Calculations on AlSb/Al0.5625Ga0.4375Sb on InAs(001) with HSE06 + SOC yield a CBM of the second layer relative to the first layer of 0.005 eV, a VBM of the first layer relative to the second layer of -0.201 eV, a computed bandgap of the first layer of 1.419 eV and a computed bandgap of the second layer of 1.224 eV.
Calculations on lanthanum scandate/PbHf0.5Ti0.5O3 on a (001) PbHf0.5Ti0.5O3 substrate with a dielectric-dependent hybrid + SOC (remark: this method failed a lab check: barrier for electrons) yield a CBM of the second layer relative to the first layer of -1.963 eV.
Calculations on gallium antimonide/In0.875Ga0.125As0.625Sb0.375 on a (001) GaSb substrate with HSE06 + SOC (remark: a layer has next to no gap) yield a CBM of the second layer relative to the first layer of -0.751 eV, a VBM of the first layer relative to the second layer of 0.190 eV, a computed bandgap of the first layer of 0.589 eV and a computed bandgap of the second layer of 0.029 eV.
Calculations on strontium germanate/potassium tantalate on a (001) SrTiO3 substrate with a dielectric-dependent hybrid + SOC (remark: this method failed a lab check: barrier for electrons) yield a CBM of the second layer relative to the first layer of 1.204 eV.
With a dielectric-dependent hybrid + SOC, we obtain for strontium stannate/potassium tantalate on a (001) SrSnO3 substrate (remark: this method failed a lab check: barrier for electrons) a CBM of the second layer relative to the first layer of -0.124 eV.
With HSE06 + SOC, we obtain for Hg0.625Zn0.0625Mg0.3125S/MgS0.25Se0.6875Te0.0625 on a (001) CdS substrate a CBM of the second layer relative to the first layer of 1.556 eV, a VBM of the first layer relative to the second layer of 0.198 eV, a computed bandgap of the first layer of 1.473 eV and a computed bandgap of the second layer of 3.227 eV.
Calculations on aluminum arsenide/SiGe (Ge fraction 0.875) on a (110) GaAs substrate with HSE06 + SOC (remark: this method failed a lab check: barrier for electrons) yield a CBM of the second layer relative to the first layer of -0.022 eV.
With HSE06 + SOC, we obtain for Al0.625Ga0.375P0.625Sb0.375/Al0.75Ga0.25As0.625P0.375 on a (001) GaAs substrate a CBM of the second layer relative to the first layer of -0.093 eV, a VBM of the first layer relative to the second layer of 0.531 eV, a computed bandgap of the first layer of 1.472 eV and a computed bandgap of the second layer of 1.910 eV.